Calculated properties

1. InGaZnO4 quenched into the amorphous state at 3 K ps⁻¹, O atom (bonded to 3 In and 1 Zn; 3.54 Å from the defect) at an O vacancy holding one H (charge -1; as H on metal; the missing O was bonded to 2 In and 1 Ga; nearest metals Ga at 1.7 Å, In at 1.8 Å, In at 2.2 Å, Ga at 3.3 Å and Zn at 3.5 Å): r2SCAN meta-GGA (remark: such values missed their lab check; a learned potential made the glass; it may ionize in a larger cell; metals trap two of the electrons, and in HSE06 such forms are almost never as stable as charge +1) quadrupole coupling C_Q of ¹⁷O -2.59 MHz, field-gradient asymmetry η 0.58